Computed values

| formula | case | method | remark | ΔBE(O 1s) relative to the O mean in the defect-free film [eV] |
|---|---|---|---|---|
| amorphous InGaZnO4 (cooled at 270 K/ps) | O atom (neighbours Ga at 1.84 Å (which has 4 O), Ga at 1.91 Å (5 O), Zn at 2.02 Å (5 O)), defect-free, quenched sample 5 | r2SCAN ΔSCF | not checked against measurements; a learned potential made the glass | -0.42 |